First-principles data

crystal & space group & system & theory & ⟨d$_{NN}$⟩ [angstrom] & slab thickness d between the centres of the outermost atoms [angstrom] & smallest interatomic separation [angstrom] \\
\hline
intermetallic Ti$_{2}$CoGa$_{3}$ & P6$_{3}$/mmc, #194 & (10$\bar{1}$0) slab, 8.7 Å thick & DFT-r2SCAN & 2.561 & 7.627 & 2.426 \\